Computed values

| compound | symmetry | theory | density of electronic states g(E) within roughly 0.4 eV on either side of the Fermi level [states/eV per atom] |
|---|---|---|---|
| monoclinic Ni2VTe3 | P21/m, No. 11 | HSE06+D3(BJ) | 0.376 |
| Zr3V3C | Fd-3m | DFT-PBEsol | 1.204 |